Simulation summary

DFT-LDA predicts that wz-AlN with a cation-site Ga concentration of 83.3% (single-domain, fully relaxed Ga40Al8N48 supercell, one special quasi-random structure) (remark: not checked against measurements) has a C11 of 370 GPa, a C12 of 139 GPa, a C13 of 102 GPa, a C33 of 408 GPa and a C44 of 98 GPa.
r2SCAN+rVV10 gives wz-Al0.67Sc0.33N with a cation-site Gd concentration of 2.08% (single-domain, fully relaxed Al31Sc16GdN48 supercell, one special quasi-random structure) (remark: not checked against measurements) a C11 of 304 GPa, a C12 of 149 GPa, a C13 of 134 GPa, a C33 of 205 GPa and a C44 of 101 GPa.
r2SCAN+rVV10 gives wz-Al0.75Sc0.25N with a cation-site La concentration of 16.7% (single-domain, fully relaxed Al28Sc12La8N48 supercell, one special quasi-random structure) (remark: not checked against measurements) a C11 of 219 GPa, a C12 of 130 GPa, a C13 of 115 GPa, a C33 of 215 GPa and a C44 of 65 GPa.
r2SCAN+rVV10 gives polar orthorhombic (Pca21) ZrO2 with Sc on 6.25% of the cation sites and compensating vacancies on 1.56% of the O sites ((001) layer strained biaxially by -2%, random alloy modelled by a single Zr30Sc2O63 SQS, no domain walls, long axis as 1 and polarization direction as 3, fluorite taken as the nonpolar reference) (remark: not checked against measurements) a C11 of 426 GPa, a C22 of 388 GPa, a C33 of 410 GPa, a C23 of 148 GPa, a C13 of 136 GPa and a C12 of 196 GPa.
DFT (r2SCAN) gives wz-Al0.67Sc0.33N with a cation-site Y concentration of 8.33% ((0001) thin film under 0% biaxial strain, one quasirandom Al28Sc16Y4N48 supercell, monodomain state) (remark: not checked against measurements) a C11 of 277 GPa, a C12 of 145 GPa, a C13 of 129 GPa, a C33 of 197 GPa and a C44 of 95 GPa.
DFT (PBEsol) gives ZrO2:Ti (Pca2₁, Ti on 6.25% of cation sites) ((001) layer strained biaxially by -1%, random alloy modelled by a single Zr30Ti2O64 SQS, no domain walls, long axis as 1 and polarization direction as 3, fluorite taken as the nonpolar reference) (remark: not checked against measurements) a C11 of 382 GPa, a C22 of 373 GPa, a C33 of 373 GPa, a C23 of 129 GPa, a C13 of 114 GPa and a C12 of 158 GPa.
r2SCAN+rVV10 gives Zn and Si co-doped wurtzite AlN (8.33% and 8.33% of cation sites, respectively) ((0001) thin film under +1% biaxial strain, one quasirandom Al40Zn4Si4N48 supercell, monodomain state) (remark: not checked against measurements) a C11 of 378 GPa, a C12 of 124 GPa, a C13 of 106 GPa, a C33 of 353 GPa and a C44 of 119 GPa.
hybrid DFT (HSE06) gives polar orthorhombic (Pca21) HfO2 with Y on 6.25% of the cation sites, Si on 3.12% of the cation sites and compensating vacancies on 1.56% of the O sites (stress-free, one quasi-random Hf29Y2SiO63 cell, single domain, axis 1 the long one and 3 along the polarization as counted from fluorite) (remark: not checked against measurements) a C11 of 333 GPa, a C22 of 381 GPa, a C33 of 393 GPa, a C23 of 125 GPa, a C13 of 104 GPa and a C12 of 125 GPa.
DFT (r2SCAN) predicts that wz-Al0.83Sc0.17N with a cation-site Ga concentration of 16.7% (single-domain, fully relaxed Al32Sc8Ga8N48 supercell, one special quasi-random structure) (remark: not checked against measurements) has a C11 of 343 GPa, a C12 of 142 GPa, a C13 of 120 GPa, a C33 of 299 GPa and a C44 of 104 GPa.
DFT (r2SCAN) gives V/N co-substituted polar orthorhombic Hf0.5Zr0.5O2, V at 6.25% of the cation sublattice and N at 3.12% of the anion sublattice (stress-free, one Hf15Zr15V2O62N2 SQS, monodomain, 1 = long axis, 3 = polarization direction with fluorite as the nonpolar reference) (remark: not checked against measurements) a C11 of 291 GPa, a C22 of 380 GPa, a C33 of 379 GPa, a C23 of 124 GPa, a C13 of 84 GPa and a C12 of 112 GPa.
DFT (r2SCAN) gives polar orthorhombic (Pca2_1) HfO2, La on 12.5% of cation sites, Ce on 6.25% of cation sites, compensating O vacancies on 3.12% of O sites (stress-free, one Hf26La4Ce2O62 SQS, monodomain, 1 = long axis, 3 = polarization direction with fluorite as the nonpolar reference) (remark: not checked against measurements; the polar phase is strongly distorted) a C11 of 313 GPa, a C22 of 369 GPa, a C33 of 367 GPa, a C23 of 133 GPa, a C13 of 103 GPa and a C12 of 120 GPa.
DFT (PBEsol) predicts that polar orthorhombic (Pca21) ZrO2 with Y on 12.5% of the cation sites and compensating vacancies on 3.12% of the O sites (stress-free, one Zr28Y4O62 SQS, monodomain, 1 = long axis, 3 = polarization direction with fluorite as the nonpolar reference) (remark: not checked against measurements; a more distorted form of the stress-free polar phase is lower) has a C11 of 329 GPa, a C22 of 351 GPa, a C33 of 363 GPa, a C23 of 130 GPa, a C13 of 117 GPa and a C12 of 140 GPa.
r2SCAN+rVV10 gives polar orthorhombic (Pca21) Hf0.5Zr0.5O2 with Sc on 6.25% of the cation sites and compensating vacancies on 1.56% of the O sites ((001) film at +2% biaxial strain, one quasi-random Hf15Zr15Sc2O63 cell, single domain, axis 1 the long one and 3 along the polarization as counted from fluorite) (remark: not checked against measurements) a C11 of 268 GPa, a C22 of 365 GPa, a C33 of 356 GPa, a C23 of 110 GPa, a C13 of 77 GPa and a C12 of 83 GPa.
DFT (r2SCAN) gives Mg and Ta co-doped wurtzite AlN (25% and 12.5% of cation sites, respectively) ((0001) thin film under -3% biaxial strain, one quasirandom Al30Mg12Ta6N48 supercell, monodomain state) (remark: not checked against measurements) a C11 of 343 GPa, a C12 of 157 GPa, a C13 of 112 GPa, a C33 of 313 GPa and a C44 of 78 GPa.
DFT (r2SCAN) predicts that Sr and Sn co-doped wurtzite GaN (4.17% and 4.17% of cation sites, respectively) (single-domain, fully relaxed Ga44Sr2Sn2N48 supercell, one special quasi-random structure) (remark: not checked against measurements) has a C11 of 325 GPa, a C12 of 126 GPa, a C13 of 97 GPa, a C33 of 350 GPa and a C44 of 87 GPa.
DFT (PBEsol) predicts that wurtzite Al0.75Sc0.25N with Ga on 8.33% of the cation sites ((0001) film at 0% biaxial strain, one quasi-random Al32Sc12Ga4N48 cell, single domain) (remark: not checked against measurements) has a C11 of 309 GPa, a C12 of 144 GPa, a C13 of 126 GPa, a C33 of 232 GPa and a C44 of 95 GPa.